Compound & Theory & 200 °C forward rate constant, log10(k/s⁻¹) & 300 °C forward rate constant, log10(k/s⁻¹) & 400 °C forward rate constant, log10(k/s⁻¹) & log10 of the backward rate constant in site⁻¹ s⁻¹ at 300 °C and unit coverages \\
\hline
reaction Ta(NH3)Cp(CO)4* → TaCp(CO)4* + NH3* on N-terminated ε-TaN(10-11) & harmonic transition-state theory on RPBE//rev-vdW-DF2 & 7.6 & 8.6 & 9.4 & -3.7 \\